Calculated properties

* monoclinic K4Co3F12 (C2/m, no. 12): r2SCAN+U density 3.60 g/cm³, energy above competing phases 1 meV/atom
* monoclinic Mn3PdB4 (Pm, no. 6): r2SCAN meta-GGA density 7.17 g/cm³, energy above competing phases 130 meV/atom, cohesive energy 5.10 eV/atom, states at Fermi level 0.41 per eV per atom
* monoclinic RhPd8As (C2/m, no. 12): DFT (PBE) density 11.17 g/cm³, states at Fermi level 1.41 per eV per atom
* trigonal Li3EuBi2 (P-3m1, no. 164): r2SCAN meta-GGA density 6.75 g/cm³, energy above competing phases 17 meV/atom, cohesive energy 2.68 eV/atom, states at Fermi level 0.62 per eV per atom
* rhombohedral AgBiSe2: r2SCAN meta-GGA density 7.93 g/cm³, energy above competing phases -2 meV/atom, cohesive energy 2.87 eV/atom; vs measured: AgBiSe2 (room-temperature phase, hexagonal, P-3m1): density = 7.94 g/cm³ (298 K, X-ray)
* tetragonal MnNbO4 (I41md, no. 109): PBE+U density 5.04 g/cm³; vs measured: MnNbO4 (rutile, P42/mnm): density = 5.02 g/cm³ (293 K, pycnometry)
* cubic CaTiF6 (Fm-3m, no. 225): r2SCAN meta-GGA density 2.40 g/cm³, cohesive energy 5.42 eV/atom
* monoclinic Ba3P14 (C2/m, no. 12): r2SCAN+rVV10 density 3.04 g/cm³, cohesive energy 3.83 eV/atom
* orthorhombic PdCrO4 (Cmcm, no. 63): r2SCAN+rVV10 density 4.64 g/cm³, energy above competing phases 91 meV/atom, cohesive energy 4.55 eV/atom
* KZn2PS (I4mm): r2SCAN meta-GGA density 3.56 g/cm³, energy above competing phases 10 meV/atom
* CaNiF6 (P-31c): r2SCAN meta-GGA density 3.37 g/cm³, cohesive energy 4.18 eV/atom
* tetragonal EuIrGe3 (I4mm, no. 107): r2SCAN meta-GGA density 9.48 g/cm³, energy above competing phases -53 meV/atom, cohesive energy 4.83 eV/atom, states at Fermi level 0.46 per eV per atom
* hexagonal YAuGa (P63/mmc, no. 194): r2SCAN meta-GGA density 9.46 g/cm³, cohesive energy 4.35 eV/atom, states at Fermi level 0.40 per eV per atom
* monoclinic Li5Fe3O8 (C2/m, no. 12): r2SCAN+U density 3.94 g/cm³, energy above competing phases 28 meV/atom
* trigonal GeSb4Te4 (P-3m1, no. 164): DFT (PBE) density 6.21 g/cm³, energy above competing phases 10 meV/atom, cohesive energy 2.77 eV/atom, states at Fermi level 0.028 per eV per atom; vs measured: GeSb4Te4 (trigonal): density = 6.507 g/cm³ (calculated from X-ray cell)
* tetragonal CsNaTe (P4/nmm, no. 129): r2SCAN meta-GGA density 3.86 g/cm³, energy above competing phases -56 meV/atom, cohesive energy 2.58 eV/atom